Simulation summary

According to HSE06-D3(BJ)//r²SCAN+rVV10 with a CCSD(T) cluster correction, the reaction SnH3* + H* → SnH2* + H2(g) (elimination from an adsorbed fragment; the group's H leaves with the other site's H) at two bonded surface atoms (Ge-SnH3 and Ge-H) on otherwise H-covered Ge(110) (1.36 nm² cell) (remark: not checked against measurements) has a forward activation energy of 1.76 eV and an E$_{a}$,rev (from adsorbed products) of 0.43 eV. At the rev-vdW-DF2//r²SCAN+rVV10 level, the reaction Zr(NMe2)4 → Zr(NMe2)3* + NMe2* (dissociative adsorption) on bare wz-ZnO(10$\bar{1}$0) surface (1.34 nm² cell) (remark: r2SCAN+rVV10 missed its lab check on barriers; a higher saddle may lie on the way; crowded by its periodic images; the saddle covers only a later part of the step) shows an E$_{a}$ from the adsorbed state of 0.16 eV and a ΔE$_{TS}$ with reactants at infinite separation as reference of -3.32 eV. According to HSE06-D3(BJ)//r²SCAN+rVV10, the reaction O-H* + AsCl3 → O-AsCl2* + HCl (first ligand exchange) on α-cristobalite SiO$_{2}$(101) with a single-silanol density of 4.9 nm⁻² (1.63 nm² cell) (remark: r2SCAN+rVV10 missed its lab check on barriers) has an activation energy E$_{a}$ measured from the adsorbed state of 0.96 eV, a saddle-point energy relative to the reactant asymptote of 0.31 eV, an activation barrier for the reverse reaction, starting from the adsorbed products of 0.57 eV and an overall activation energy (maximum energy increase from any state to any later state, including desorption) of 0.96 eV. According to r²SCAN+rVV10, the reaction O-H* + O-Ga(OH)2* → (O)2Ga(OH)* + H2O (condensation; following O-H* + GaMe3 → O-GaMe2* + CH4 and then O-GaMe2* + H2O → O-GaMe(OH)* + CH4 and then O-GaMe(OH)* + H2O → O-Ga(OH)2* + CH4; the grafted Ga is bonded to one O and one OH of the surface) on hydroxylated α-Al2O3(0001), with 15.3 bridging OH per nm² (1.37 nm² cell) (remark: not checked against measurements) has an activation energy E$_{a}$ of 0.80 eV and an activation barrier for the reverse reaction, starting from the adsorbed products of 0.46 eV. According to HSE06-D3(BJ)//r²SCAN+rVV10, the reaction O-H* + O-Ta(NMe2)4* → (O)2Ta(NMe2)3* + HNMe2 (later ligand exchange; following O-H* + Ta(NMe2)5 → O-Ta(NMe2)4* + HNMe2; the grafted Ta is bonded to one O and one OH of the surface) on amorphous Ta$_{2}$O$_{5}$ with 4.7 OH/nm² (1.27 nm² cell) (remark: r2SCAN+rVV10 missed its lab check on barriers; one patch of a glass that a learned potential made) has a barrier height with respect to the start of the path of 0.01 eV, an E$_{a}$,rev (from adsorbed products) of 0.91 eV and an overall activation energy, largest rise from any state to a later one, with desorption included of 1.01 eV. According to r²SCAN+rVV10, the reaction SiCl3* → SiCl2* + Cl* (further dissociation; following Si2Cl6 → SiCl3* + SiCl3*; the grafted Si is bonded to one Si of the surface; SiCl3 = trichlorosilyl) on uncovered Si(100)-p(2×2) with buckled surface dimers (1.18 nm² cell) (remark: not checked against measurements; the path was followed in a higher electronic state) has a forward activation energy of 0.81 eV and a barrier for the reverse reaction of 1.28 eV. According to r²SCAN+rVV10, the etch step *LaF + HF(g) → *LaF-F + H (on 1 O) (HF splitting its H-F bond; once the site has reacted with 1 HF) on h-La$_{2}$O$_{3}$(0001), bare (1.20 nm² cell) (remark: not checked against measurements; no saddle was found) has an activation barrier with respect to the path's initial configuration of 0.00 eV. According to rev-vdW-DF2//r²SCAN+rVV10, the reaction P (second layer) + Ge (top layer) → P (top layer) + Ge (second layer) (direct exchange between the top two layers; the two bonded atoms swap places directly, with no adatom or vacancy to help) on clean Ge(001)-2×1 (2.56 nm² cell) (remark: not checked against measurements; its electronic state is in doubt; the reference surface relaxed to a lower form) has a forward activation energy of 1.32 eV.